With r²SCAN+U, we obtain for BaCo2GeO6 [P-1] (ISPIN = 1) a formation energy of -1.88 eV per atom.
With DFT-r2SCAN, we obtain for calcium difluoride [P-62m] a formation energy of -4.20 eV per atom. Measurements on CaF2 (Fm-3m) find a formation enthalpy of -1220 kJ/mol (298 K).